Crystal  Space group  Functional  Formation energy from the elements [eV per atom]
ordered Mg0.125Zn0.875Se  F-43m, #216  HSE06  -0.94